Calculated properties

Compound & Case & Theory & Remark & Result \\
\hline
a 2-atom In cluster on Si(100)-(2×1), with one H on each dimer atom & lowest form found, unreacted with the surface & r2SCAN+rVV10 & this method missed its lab check; rests on an intact structure that is metastable against reacting with the surface; the flat form isn't level & E_b = [n E_adatom/slab − E_cluster/slab − (n − 1) E_slab]/n 0.27 eV; adatom detachment energy (one atom, final state an isolated adatom) 0.55 eV; energy released per atom on forming the adsorbed cluster from free gas-phase atoms (positive if exothermic) 1.37 eV \\
a 5-atom W cluster on TiN(111), with a full layer of O in the places of the next N & lowest form found, unreacted with the surface & r2SCAN+rVV10 & this method missed its lab check; an idealized termination & E_b = [n E_adatom/slab − E_cluster/slab − (n − 1) E_slab]/n 1.26 eV; adatom detachment energy (one atom, final state an isolated adatom) 2.04 eV; energy per atom relative to the bulk metal 3.22 eV; energy released per atom on forming the adsorbed cluster from free gas-phase atoms (positive if exothermic) 5.13 eV \\
a 3-atom W cluster on α-cristobalite SiO2(101) with 4.9 NH2 per nm² & lowest form found, unreacted with the surface & r2SCAN+rVV10 & this method missed its lab check; may include a change of the surface itself; rests on an intact structure that is metastable against reacting with the surface; the surface is metastable, as it has a lower form & E_b = [n E_adatom/slab − E_cluster/slab − (n − 1) E_slab]/n 2.64 eV; adatom detachment energy (one atom, final state an isolated adatom) 4.09 eV \\
a 6-atom Re cluster on bare α-Al2O3(0001) & lowest form found, unreacted with the surface & rev-vdW-DF2 & the same calculation in r2SCAN+rVV10 missed its lab check; the flat form isn't level & E_b = [n E_adatom/slab − E_cluster/slab − (n − 1) E_slab]/n 4.10 eV; adatom detachment energy (one atom, final state an isolated adatom) 5.57 eV; energy per atom relative to the bulk metal 2.68 eV; energy released per atom on forming the adsorbed cluster from free gas-phase atoms (positive if exothermic) 5.41 eV; E_4 + E_2 − E_N (adsorbed clusters, N the total number of atoms) 5.48 eV; E_3 + E_3 − E_N (adsorbed clusters, N the total number of atoms) 6.39 eV \\